According to r²SCAN, the (010) surface of NdSbO4 [C2/c] has a surface energy γ of 0.9 J/m².